Simulation summary

DFT (r2SCAN) gives the point defect Ti_i[0] in TiNb2WC2 (space group Pm) (simulation box of 24 atoms) a max. displacement of host atoms of 0.324 Å.
DFT (r2SCAN) predicts that the point defect F_i[0] in MoWO6 (space group P4mm) (simulation box of 32 atoms) has a max. displacement of host atoms of 0.246 Å.
DFT (r2SCAN) predicts that the point defect Si_i[0] in SnSi15 (space group P3m1) (simulation box of 64 atoms) (remark: doubtful: a label or description may not fit the structure that was computed) has a max. displacement of host atoms of 2.583 Å.
DFT (r2SCAN) gives the point defect C_i[0] in Fe5Al2 (space group R-3m) (simulation box of 28 atoms) a max. displacement of host atoms of 0.404 Å.
DFT (r2SCAN) predicts that the point defect V_Ge[0] (site 3 of 3) in SnGe3Si6 (space group Imm2) (simulation box of 30 atoms) has a max. displacement of host atoms of 1.963 Å.
DFT (r2SCAN) predicts that the point defect O_i[0] in beryllium dihydride (BeH2) (space group I-42d) (simulation box of 48 atoms) has a max. displacement of host atoms of 1.078 Å.
DFT (r2SCAN) predicts that the point defect Ga_i[0] in Ba3Ga2 (space group P4/mbm) (simulation box of 30 atoms) has a max. displacement of host atoms of 0.534 Å.
DFT (r2SCAN) gives a neutral O interstitial in Sc6MnAs2 (space group P-62m) (27-atom cell) a max. displacement of host atoms of 0.140 Å.
hybrid DFT (HSE06) gives the point defect V_F[0] (7-fold site) in Pb7F12Cl2 (space group P-6) (simulation box of 42 atoms) a max. displacement of host atoms of 0.371 Å.
DFT (r2SCAN) predicts that the point defect S_i[0] in LaScNiS3 (space group P21/m) (simulation box of 24 atoms) has a max. displacement of host atoms of 0.615 Å.
r2SCAN+D3(BJ) predicts that a neutral O interstitial in LaHBr2 (space group P63/mmc) (32-atom cell) has a max. displacement of host atoms of 1.220 Å.
DFT (r2SCAN) predicts that a neutral H interstitial in Mg2Cd5ZnS8 (space group Cm) (32-atom cell) has a max. displacement of host atoms of 0.474 Å.
DFT (r2SCAN) gives the point defect H_i[0] in La8As3PS4 (space group R-3m) (simulation box of 32 atoms) a max. displacement of host atoms of 0.144 Å.
DFT (r2SCAN) gives a neutral Na interstitial in CsRbNa2Se2 (space group P4mm) (24-atom cell) a max. displacement of host atoms of 0.422 Å.
DFT (r2SCAN) predicts that the point defect Au_i[0] in La3Au3Zn8 (space group P-1) (simulation box of 28 atoms) has a max. displacement of host atoms of 1.785 Å.
DFT (r2SCAN) predicts that a neutral Al interstitial in In3Al4N7 (space group Imm2) (28-atom cell) has a max. displacement of host atoms of 1.017 Å.
DFT (r2SCAN) gives the point defect Mg_i[0] in SrMgPt2Si2 (space group P-3m1) (simulation box of 54 atoms) a max. displacement of host atoms of 0.455 Å.
r2SCAN+rVV10 gives the point defect Cu_i[0] in Pb4SnS5 (space group C2/m) (simulation box of 30 atoms) a max. displacement of host atoms of 0.334 Å.
DFT (r2SCAN) predicts that a neutral Hf interstitial in Hf12TiAl3 (space group P4/mmm) (32-atom cell) has a max. displacement of host atoms of 2.764 Å.
DFT (r2SCAN) gives the point defect B_i[0] in PtPd8 (space group I4/mmm) (simulation box of 27 atoms) a max. displacement of host atoms of 0.096 Å.
DFT (r2SCAN) gives the point defect N_i[0] in Mg3Y3PdCuGa (space group P3) (simulation box of 27 atoms) a max. displacement of host atoms of 0.283 Å.
DFT-PBEsol gives the point defect Hg_Se[0] in Na2HgSe2 (space group I4/mmm) (simulation box of 25 atoms) a max. displacement of host atoms of 0.385 Å.
DFT (r2SCAN) predicts that the point defect V_P[0] (site 4 of 6) in InGa4BP6 (space group P1) (simulation box of 24 atoms) has a max. displacement of host atoms of 0.762 Å.
DFT (r2SCAN) gives a neutral Pt interstitial in Y2Pt6P (space group C2/m) (36-atom cell) a max. displacement of host atoms of 0.348 Å.
r2SCAN+rVV10 predicts that a neutral O interstitial in WMo3Se6Te2 (space group Imm2) (24-atom cell) has a max. displacement of host atoms of 0.634 Å.
r2SCAN+D3(BJ) predicts that a neutral Rb interstitial in RbTaSBr4 (space group C2) (28-atom cell) has a max. displacement of host atoms of 1.556 Å.
DFT (r2SCAN) predicts that the point defect Ar_i[0] in Ag12Zn3Sn (space group P4/mmm) (simulation box of 32 atoms) has a max. displacement of host atoms of 1.250 Å.
DFT-PBEsol predicts that the point defect Pu_i[0] in PuO (space group R-3m) (simulation box of 28 atoms) has a max. displacement of host atoms of 1.048 Å.
r2SCAN+D3(BJ) gives the point defect Ti_i[0] in TiMo3Se8 (space group P-6m2) (simulation box of 36 atoms) (remark: doubtful: the cells may differ in a second way, such as a distortion that only some of them made, so their differences needn't come from the stated change) a max. displacement of host atoms of 1.462 Å.
DFT (r2SCAN) gives the point defect V_Mo[0] in Ti5Mo (space group P-1) (simulation box of 36 atoms) a max. displacement of host atoms of 0.213 Å.
DFT-PBEsol gives the point defect Se_S[0] in RbAg2PS2Se2 (space group C2) (simulation box of 32 atoms) a max. displacement of host atoms of 0.128 Å.
DFT (r2SCAN) gives a neutral C interstitial in Sc2CoNiGa10 (space group P4/mmm) (28-atom cell) a max. displacement of host atoms of 0.114 Å.